reaction Ru(CH3)Cp(CO)2* → RuCp(CO)2* + CH3* on Ru(0001) precovered with 1.9 (Cp) per nm², 1.59 nm² cell by r2SCAN+rVV10//rev-vdW-DF2 (remark: the same calculation in rev-vdW-DF2 missed its lab check on clean surfaces' barriers; the clean surface's value is doubtful) -> ΔE$_{TS}$ relative to the clean surface (gas-phase reference for both) 0.17 eV
CH$_3$CH(CH$_3$)OH(ad) → CH$_3$CH(CH$_3$)O(ad) + H(ad) on EtCp/Mo(110) (EtCp precoverage 2.3 × 10¹⁴ cm⁻²), 1.75 nm² cell by r2SCAN+rVV10//rev-vdW-DF2 (remark: the same calculation in rev-vdW-DF2 missed its lab check on clean surfaces' barriers; the clean surface's cell may differ in width) -> ΔE$_{TS}$ relative to the clean surface (gas-phase reference for both) 0.43 eV
elementary step CH$_3$CH$_2$OH(ad) → CH$_3$CH$_2$O(ad) + H(ad) on acac-modified Ir(111) (ligand density 3.1 nm⁻²), 1.61 nm² cell, acac: acetylacetonate by r2SCAN+rVV10//rev-vdW-DF2 (remark: the same calculation in rev-vdW-DF2 missed its lab check on clean surfaces' barriers; the layer has a lower arrangement that the search missed; the layer rearranges into a lower form than its reference; the search may have missed a lower arrangement of the layer; the clean surface's cell may differ in width) -> ΔE$_{TS}$ relative to the clean surface (gas-phase reference for both) 0.30 eV
RhF$_6$* + Si* → RhF$_5$* + SiF* on Rh(111) predosed to 9.9 Si per nm², 1.01 nm² cell by rev-vdW-DF2 (remark: this method missed its lab check on clean surfaces' barriers; the surface itself rearranges; only an estimate, as no saddle converged) -> ΔE$_{TS}$ relative to the clean surface (gas-phase reference for both) -1.73 eV